DFT results

Ca4SOF4 in C2/m; r2SCAN (remark: doubtful); electron band mass: 0.54 m_e
CoIr3Ni in Cm; PBEsol+DMFT; highest long-lived on-site d-electron moment in the paramagnetic (PM) phase: 0.542 μB; largest unscreened (instantaneous) d-shell local moment: 1.574 μB; quasiparticle mass enhancement: 1.429